Computed values

unpassivated (10-10) face of wurtzite ZnO, ordered monolayer of the alcohol C4H10O (R-OH → RO* + H*, R = butyl, H* on a surface anion), 2.98 molecules per square nanometre, with 1 in the computational cell | rev-vdW-DF2 (remark: this kind of calculation missed its lab check) | SAM thickness (uncoated surface's top atom to molecules' top atom, H atoms excluded) 3.4 Å
amorphous ternary oxide containing indium and gallium in a mole ratio of 1 to 1, O atom (bonded to 1 In and 2 Ga; 3.46 Å from the defect) at interstitial H (charge +1; as a hydroxyl; nearest metals Ga at 2.4 Å, Ga at 2.4 Å, In at 2.8 Å, In at 2.9 Å and Ga at 3.0 Å) | r²SCAN (remark: not checked against measurements; a learned potential made the glass; includes a lasting rearrangement of the glass; without the cell's charged background, about 0.2 eV higher per unit of positive charge; with the core hole its sign may differ) | initial-state O 1s core-level shift (CLS) from the mean O binding energy in the defect-free film 0.21 eV | initial-state O 1s core-level shift (CLS) from the same atom's binding energy in the pristine structure 0.23 eV
HfZrO4 (Pc), F on O's site next to Sc on Hf's site, polar orthorhombic phase, Hf and Zr in alternate (001) planes, charge -1, spin 1/2, on the O site with 2 Hf and 1 Zr at a mean 2.11 Å, about C1 symmetry, nucleus: O with 2 Hf at 2.03 to 2.16 Å and 1 Zr at 2.12 Å, 3.51 Å from the atom with the most spin | HSE06 | oxygen-17 hyperfine interaction tensor eigenvalue closest to zero -18.8 MHz | ¹⁷O HFC principal value Aii (second largest in magnitude) -18.9 MHz | ¹⁷O A-tensor eigenvalue of largest magnitude -29.0 MHz | core contribution to the ¹⁷O Fermi contact term 2.28 MHz
hexagonal La₂O₃(0001), originally bare, with an adsorbed HF density of 5.8 nm⁻², reaction HF(g) → HF(surface, split or whole), periodic surface cell, 1.20 nm² in area | RPBE//r2SCAN+rVV10 (remark: not checked against measurements; a rebuilt layer, which a real surface needn't reach) | mean reaction energy between zero coverage and this coverage -2.03 eV | mean energy of reaction for raising the coverage from 3.3 per nm² to this value -1.91 eV
α-cristobalite SiO2(101) with 4.9 single silanols per nm², Mn atom (in C7H9Mn; bonded to 5 C, and to 2 O of the surface) of the adsorbed product of the step O-H* + Mn(EtCp)2 → O-Mn(EtCp)* + EtCpH, coverage 0.61 per nm² | r2SCAN on r2SCAN+rVV10 geometries (remark: the product may have lower forms; less sure, as electrons probably drifted into a level that the hole pulls down) | final-state Bader charge of Mn, including the core-hole charge 1.46 e | μ_spin(Mn) with the core hole 3.61 μ_B | screening electrons gained by the adsorbate with the core hole (Bader count, which overstates charge transfer) 0.24
the reaction Mo(N(CH3)2)4* + O* → Mo(CH3NCH2)(N(CH3)2)3* + OH* on Mo(321) precovered with 10.8 O per nm², 1.67 nm² cell | harmonic transition-state theory on RPBE//rev-vdW-DF2 (remark: the layer rearranges into a higher form than its reference, and a lower one may exist; may be too fast, as any rise to the separated fragments isn't counted) | log10 of the forward rate constant in s⁻¹ at 200 °C, per site at unit coverages 1.3 | log10 of the forward rate constant in s⁻¹ at 300 °C, per site at unit coverages 3.3 | log10 of the forward rate constant in s⁻¹ at 400 °C, per site at unit coverages 4.8
amorphous InGaZnO₄ with a surface OH density of 6.9 nm⁻², band of the symmetric N-C stretch of CH2 bonded to C and N (mixed with the C-C stretch of CH3 bonded to C; rock of CH3 bonded to C; the higher in wavenumber of 2 such; one mode per cell) at the reacting site before the step O-SiH2(NEt2)* + H2O → O-SiH2(OH)* + HNEt2 (earlier: SiH2(NEt2)2 binds at O-H and loses NEt2 as HNEt2), computational cell 1.2 nm² in area | GGA-PBEsol (remark: such values missed their lab check in r2SCAN+rVV10; one small patch, and a learned potential made the glass) | harmonic frequency ω 1016 cm^-1
2H-aluminum nitride, Ca_Al-Mg_Al complex, charge +1, spin 3/2, about Cs symmetry, nucleus: Al with 4 N at 1.86 to 1.89 Å, 1.86 Å from the atom with the most spin, mean of 2 alike | HSE06 (remark: a state with opposed spins is lower; the ground state is unsure; the isotropic part lacks core polarization) | a_iso(²⁷Al) -8.94 MHz | axial part b of the aluminum-27 hyperfine interaction (A∥ = A_iso + 2b) 0.28 MHz
substrate-free HfO₂ film 8 cation layers thick, cut parallel to the (-101) plane of the monoclinic P21/c crystal, each surface carrying 5 added H₂O per 35 Å² | r2SCAN+rVV10 (remark: the same calculation in HSE06 missed its lab check; some molecules are loosely bound and turn easily; sensitive to the arrangement of H; the k-mesh can miss a band edge) | bulk-referenced ionization potential (average of the two surfaces) 5.95 eV
clean (110)-oriented In₀.₅Ga₀.₅As surface, surface In atom (bonded to 3 As, and to F of the adsorbate; 0.5 Å below the adsorbate-free surface's top heavy atom) beside reacted SF6 (split into F3S (with no bond to the surface), F (on In), F (on As) and F (on Ga)), adsorbed at a surface density of 0.69 × 10¹⁴ per cm² | r2SCAN+rVV10 (remark: the alloy is an ordered stand-in; other products may be lower) | length of the shortest indium–arsenic bond 2.58 Å | longest In–As bond 2.68 Å | In–F bond length to the adsorbate 2.15 Å
clean (-111)-oriented monoclinic ZrO₂ surface, surface Zr atom (bonded to 6 O and H, and to C of the adsorbate; 1.5 Å below the adsorbate-free surface's top heavy atom) beside intact adsorbed Zr(NEtMe)4, adsorbed at a surface density of 0.75 × 10¹⁴ per cm² | HSE06 ΔSCF on r2SCAN+rVV10 geometries (remark: its lab check passed, but had no case like this; its calibration, in a metal, may not carry over; less sure, as electrons probably drifted into a level that the hole pulls down; less sure for a transition metal in a compound) | EB(Zr 3d5/2) (adsorbate-free surface E_vac = 0, calibrated to one experimental line) 186.72 eV
otherwise H-terminated Ge(001)-(2×1), reaction SnH3* + H* → SnH2* + H2(g) (elimination from an adsorbed fragment; the group's H leaves with the other site's H) at the two atoms of one dimer (Ge-SnH3 and Ge-H), slab model with a 2.56 nm² lateral cell | transition-state theory on HSE06-D3(BJ)//r2SCAN+rVV10 with a CCSD(T) cluster correction (remark: not checked against measurements) | decadic logarithm of the kinetic constant for passing over the barrier, k in s⁻¹, at 300 °C -1.8 | decadic logarithm of the kinetic constant for passing over the barrier, k in s⁻¹, at 400 °C 0.5 | decadic logarithm of the kinetic constant for passing over the barrier, k in s⁻¹, at 500 °C 2.3
amorphous ternary oxide containing gallium and zinc in a mole ratio of 1 to 5, Zn atom (with a share of the trapped electrons; neighbours O at 1.99, 2.02 and 2.31 Å; nearest metal Zn at 2.42 Å; 3.27 Å from the defect) at interstitial H (charge -1; as a hydroxyl; nearest metals Zn at 2.5 Å, Zn at 2.5 Å, Zn at 3.3 Å, Zn at 3.4 Å and Zn at 3.6 Å) | LAK on r2SCAN geometries (remark: such values missed their lab check; a learned potential made the glass; it may ionize in a larger cell; metals trap two of the electrons, and in HSE06 such forms are almost never as stable as charge +1) | ⁶⁷Zn quadrupole coupling C_Q (eQV_zz/h) 22.4 MHz | electric field gradient asymmetry parameter 0.23
amorphous In-Ga-Zn oxide (In:Ga:Zn = 2:1:3), Zn atom (bonded to 4 O; 3.71 Å from the defect) at interstitial H (charge -1; as H on metal; nearest metals Zn at 1.5 Å, Zn at 1.8 Å, Zn at 1.9 Å, Zn at 2.9 Å and Zn at 3.4 Å) | r²SCAN (remark: not checked against measurements; a learned potential made the glass; usually not the lowest form at this charge; includes a lasting rearrangement of the glass; without the cell's charged background, about 0.2 eV higher per unit of positive charge; with the core hole its sign may differ) | initial-state Zn 1s core-level shift (CLS) from the mean Zn binding energy in the defect-free film -0.24 eV | initial-state Zn 1s core-level shift (CLS) from the same atom's binding energy in the pristine structure 0.10 eV
amorphous ternary oxide containing indium and zinc in a mole ratio of 2 to 1, O atom (bonded to 2 In and 1 Zn; to 3 In and 1 Zn without the defect; 1.63 Å from the defect) at an O vacancy (charge 0; the missing O was bonded to 3 In and 1 Zn; nearest metals In at 2.0 Å, In at 2.1 Å, In at 2.5 Å, Zn at 2.8 Å and In at 3.0 Å) | r²SCAN (remark: such values missed their lab check; a learned potential made the glass; it may ionize in a larger cell) | ¹⁷O QCC (C_Q) -4.51 MHz | electric field gradient asymmetry parameter 0.88
H₂PO₄⁻ attack on the Si-O bond of Si(OH)₂-O in the Si(OH)₂O(SiH₂O)₄ ring, a cluster model of SiO₂, in water, microsolvated by 3 extra waters, 1 mol/L etchant, associative route | ωB97M-V/SMD//B3LYP-D4 (remark: this method missed its lab check) | Gibbs free energy of the reactant complex relative to the separated reactants at 25 °C 10.4 kJ mol⁻¹ | G_rel of the 1st TS (forming Si–O bond, 25 °C, zero at separated reactants) 31.6 kJ mol⁻¹ | ΔG of the adduct intermediate with respect to the separate reactants at 25 °C 26.4 kJ mol⁻¹ | Gibbs energy of the Si–O cleavage/H-transfer transition state TS2 at 25 °C relative to the reactants at infinite separation 49.8 kJ mol⁻¹ | product-complex free energy at 25 °C, referenced to the free reactants 4.1 kJ mol⁻¹